Calculations on 3R-WS2 (R3m) (+2.4% uniaxial strain along [1-100], other dimensions held) with LDA yield an elastic strain energy of 7.699 meV per atom and a tension-positive uniaxial stress of 5.916 GPa.
With PET-MAD-S 1.6 (machine-learned potential), we obtain for Al3InSe4 (Pm-3m, No. 221) (ε = +1.6% along [110], all other strain components zero) an elastic strain energy of 1.552 meV per atom and a tension-positive uniaxial stress of 1.503 GPa.
With LDA, we obtain for BaCdOSe (P6_3mc, No. 186) ((0001) biaxial strain, ε = -0.75%) an elastic strain energy of 0.872 meV per atom and a half-trace of the in-plane stress tensor (compression negative) of -0.788 GPa.
Calculations on trirutile zinc tantalate (-1.5% strain applied along the [001] axis) with MACE-MPA-0 (machine-learned potential) yield an elastic strain energy of 2.414 meV per atom and a tension-positive uniaxial stress of -4.358 GPa.
With r2SCAN, we obtain for CdTe (cadmium telluride) (ε = +1% along [111], all other strain components zero) an elastic strain energy of 0.526 meV per atom and a tension-positive uniaxial stress of 0.672 GPa.
With r2SCAN+rVV10, we obtain for ScInSb2S6 (R3m) (-1.5% biaxial strain in the (0001) plane) an elastic strain energy of 4.431 meV per atom and a half-trace of the in-plane stress tensor (compression negative) of -2.076 GPa.
With AM05, we obtain for MgMoN2 (P6_3/mmc, No. 194) (ε = +2% along [0001], all other strain components zero) an elastic strain energy of 5.895 meV per atom and a tension-positive uniaxial stress of 10.27 GPa.
With PET-OMat-S (machine-learned potential), we obtain for TlPF6 (R-3m) (-0.8% biaxial strain in the (0001) plane) an elastic strain energy of 0.181 meV per atom and a half-trace of the in-plane stress tensor (compression negative) of -0.239 GPa.
Calculations on In2GaTe2Se (P-3m1, No. 164) ((11-20) biaxial strain, ε = +3%) with optPBE-vdW yield an elastic strain energy of 9.468 meV per atom and a half-trace of the in-plane stress tensor (compression negative) of 1.843 GPa.
Calculations on alpha-tin ((111) biaxial strain, ε = +2%) with PET-MAD-S 1.6 (machine-learned potential) yield an elastic strain energy of 7.216 meV per atom and a half-trace of the in-plane stress tensor (compression negative) of 1.572 GPa.
Calculations on SrZnO2 (R-3m) (+2.4% biaxial strain in the (0001) plane) with PBEsol yield an elastic strain energy of 5.038 meV per atom and a half-trace of the in-plane stress tensor (compression negative) of 2.068 GPa.
With vdW-DF3-opt2, we obtain for PtS2Cl2 (C2/m) (+2.4% uniaxial strain along [010], other dimensions held) an elastic strain energy of 4.282 meV per atom and a tension-positive uniaxial stress of 3.005 GPa.
Calculations on RbCu2VS4 (Ama2, No. 40) (sheared by +6.75% between the [100] and [010] axes) with MACE-MPA-0 (machine-learned potential) yield an elastic strain energy of 2.280 meV per atom and a shear stress τ of 0.481 GPa.
With PBEsol, we obtain for K2Li4LaAcAs4 (C2/m, No. 12) ((001) biaxial strain, ε = +1%) an elastic strain energy of 1.022 meV per atom and a half-trace of the in-plane stress tensor (compression negative) of 0.654 GPa.
Calculations on cubic antiperovskite Mg3NSb ((001) biaxial strain, ε = +0.8%) with r2SCAN yield an elastic strain energy of 1.102 meV per atom and a half-trace of the in-plane stress tensor (compression negative) of 1.385 GPa.
With SG4, we obtain for Cu4Zn2Si2Se5S3 (P1) (+4.5% shear strain between [001] and [100]) an elastic strain energy of 3.197 meV per atom and a shear stress τ of 1.169 GPa.